Task: estimate the DFT (r2SCAN) result for V3MnLi2O8(0001) (R3, #146) (remark: may be polar).
Answer: surface energy 0.83 J/m²

Task: estimate the DFT (r2SCAN) result for ScNi4Cu3O12(211) (Im-3, #204).
Answer: surface energy 1.36 J/m²

Q: What does DFT (r2SCAN) give for Mg2LaH7(100) (P41212, #92)?
A: The surface energy is 0.61 J/m².

Task: estimate the r2SCAN+rVV10 result for Bi3O5(100) (C2/m, #12) (remark: perhaps lowered by a distortion).
Answer: surface energy 0.55 J/m²

Q: What does r2SCAN+rVV10 give for the (210) surface plane of Cs2MoS4 (cesium tetrathiomolybdate) (Pnma, #62)?
A: The surface energy is 0.25 J/m².

Task: estimate the DFT (r2SCAN) result for Sn4AuCs3(100) (Pmmn, #59).
Answer: surface energy 0.24 J/m²

Task: estimate the DFT (r2SCAN) result for the (10-11) surface plane of icosahedral boron arsenide (B6As).
Answer: surface energy 2.23 J/m²

Task: estimate the DFT (r2SCAN) result for PtNi3Si4(012) (P21/m, #11) (non-spin-polarized).
Answer: surface energy 1.56 J/m²

Q: What does r2SCAN+rVV10 give for the (311) surface of Cs2MoI6 (Fm-3m)?
A: The surface energy is 0.25 J/m².

Q: What does DFT (r2SCAN) give for CuSr2O2Se(102) (P4/mmm, #123)?
A: The surface energy is 0.86 J/m².

Q: What does DFT (r2SCAN) give for AlIn2N3(010) (Cmc21, #36)?
A: The surface energy is 1.72 J/m².

Task: estimate the DFT (r2SCAN) result for Al2CaGe2O8(0001) (P-3, #147).
Answer: surface energy 0.86 J/m²

Task: estimate the r2SCAN+rVV10 result for the (0001) surface of Sb8Se3 (R-3m).
Answer: surface energy 0.22 J/m²

Q: What does DFT (r2SCAN) give for NiTi2Zr(021) (Cmcm, #63) (non-spin-polarized)?
A: The surface energy is 2.13 J/m².

Task: estimate the DFT (r2SCAN) result for AlFeNaH6(0001) (P312, #149) (non-spin-polarized).
Answer: surface energy 0.47 J/m²

Task: estimate the DFT (r2SCAN) result for In4SeS5(111) (Pmmn, #59).
Answer: surface energy 0.30 J/m²

Q: What does DFT (r2SCAN) give for InYS3(021) (Pnma, #62)?
A: The surface energy is 0.65 J/m².

Task: estimate the DFT (r2SCAN) result for the (10-12) surface of Pt2Si3 (P63/mmc) (remark: perhaps lowered by a distortion).
Answer: surface energy 1.21 J/m²

Q: What does r2SCAN+rVV10 give for C7H2N2S2F3(111) (P-1, #2)?
A: The surface energy is 0.11 J/m².

Q: What does r2SCAN+rVV10 give for Al11O15N(001) (P1, #1)?
A: The surface energy is 1.83 J/m².

Q: What does DFT (r2SCAN) give for Ba5OS4(10-17) (R-3m, #166)?
A: The surface energy is 0.38 J/m².

Task: estimate the r2SCAN+rVV10 result for NbNaS6(110) (Cc, #9).
Answer: surface energy 0.25 J/m²

Q: What does DFT (r2SCAN) give for VTi5C6(10-1) (C2/m, #12)?
A: The surface energy is 1.64 J/m².

Q: What does DFT (r2SCAN) give for the (114) surface of TaCo2B2 (I4/mmm) (no spin)?
A: The surface energy is 3.29 J/m².